DFT results

PET-OMat-S (machine-learned potential) predicts that V2GaS4 (space group I41/amd) (-2% uniaxial strain along [110]) has an elastic strain energy of 2.088 meV atom⁻¹ and a tension-positive uniaxial stress of -1.722 GPa.

DFT (r2SCAN) predicts that Al2SeTeZr2 (space group P4mm) (+2% (110) biaxial strain, out-of-plane dimension fixed) has a calculated VBM–CBM gap of 0.00 eV.

DFT (LDA) gives Mo3Mn5 (space group P4/mmm) a near-Fermi-level density of states (DOS, window half-width ≈ 0.2 eV) of 1.546 states/eV per atom, a spin polarization near the Fermi level of 47.63 % and a largest atomic spin magnetic moment of 1.314 μB.

LAK gives Ba2GeO6Ta (space group P4/mmm) (remark: doubtful: it includes the strain energy of another functional's geometry) an E_form of -2.83 eV/atom.

SevenNet-0 (machine-learned potential) gives Cu2S5Sr2U (space group C2/m) (under +1.5% shear between [001] and [010]) an elastic strain energy of 0.258 meV atom⁻¹ and a τ of 0.254 GPa.

PBEsol+D3 gives ordered HgSe0.125Te0.875 (space group Fmm2) (remark: doubtful: it includes the strain energy of another functional's geometry) an E_form of -0.09 eV/atom.

DFT-PBEsol predicts that Pb4S3Se2Zn (space group I4mm) has a calculated VBM–CBM gap of 0.21 eV.

hybrid DFT (HSE06) gives As3H4MnNS6 (space group R3) (ε_biax = +2.25% in the (0001) plane) a net magnetic moment μ of 0.33 μB/atom.

DFT (r2SCAN) predicts that BaCo2Si (space group Pmmn) has a near-Fermi-level density of states (DOS, window half-width ≈ 0.2 eV) of 0.352 states/eV per atom, a spin polarization near the Fermi level of 13.10 % and a largest atomic spin magnetic moment of 1.619 μB.

PET-MAD-S 1.6 (machine-learned potential) predicts that Ru3TaTi2 (space group Cmmm) has a cell volume per atom of 15.0 Å³ per atom.

DFT (LDA) gives BiNaSn (space group P63mc) a near-Fermi-level density of states (DOS, window half-width ≈ 0.2 eV) of 0.136 states/eV per atom.

MACE-MPA-0 (machine-learned potential) gives Hf2Ir3Ru3Sc3Zr (space group Imm2) (ε_biax = -1.5% in the (010) plane) a cell volume per atom of 16.7 Å³ per atom.

rev-vdW-DF2 predicts that Cd4S4SnTe (space group R3m) has a calculated VBM–CBM gap of 0.00 eV.

WC predicts that Sr2Pt4AgSb3 (space group P-4m2) (remark: doubtful) has a near-Fermi-level density of states (DOS, window half-width ≈ 0.2 eV) of 0.387 states/eV per atom.

PET-OMAD-S (machine-learned potential) gives Mg3S2Te (space group Immm) an E_form of -1.20 eV/atom.

DFT (r2SCAN) predicts that MoPt3Cu2 (space group P4/mmm) (-0.5% biaxial strain in the (001) plane) has a cell volume per atom of 14.0 Å³ per atom.

r2SCAN+rVV10 gives Mo3S8Ta (space group Imm2) a near-Fermi-level density of states (DOS, window half-width ≈ 0.4 eV) of 0.250 states/eV per atom.

DFT (r2SCAN) gives Cd3S2Te (space group Cm) (P1 atomic arrangement) a ΔE relative to the Imm2 configuration of 11.93 meV atom⁻¹.

HISS predicts that Al5Co6Ga (space group Cmmm) (ε_biax = -0.5% in the (001) plane) has a calculated VBM–CBM gap of 0.00 eV.

SevenNet-l3i5 (machine-learned potential) gives Cr5Ge (space group Cmmm) a cell volume per atom of 12.1 Å³ per atom.

MVS gives ordered RuAs1.5P0.5 (space group Pm) a median photon energy of the optical transitions of 3.873 eV.

hybrid DFT (HSE06) gives Fe2Pd3PtRe4 (space group P4mm) (in the unit cell of Re4Fe2PtNi3) a calculated VBM–CBM gap of 0.00 eV.

MACE-MPA-0 (machine-learned potential) gives B2 CuZr (+3% uniaxial deformation along [111]) an elastic strain energy of 6.131 meV atom⁻¹ and a tension-positive uniaxial stress of 3.690 GPa.

DFT-PBEsol predicts that FeMoTa2 (space group Fm-3m) has a C44 of 89.65 GPa, an isotropic Poisson ratio (VRH) of 0.304, a v_L (polycrystal) of 5.305 km s⁻¹, an isotropic aggregate V_S of 2.816 km s⁻¹ and a Debye temperature (elastic) of 379.5 K.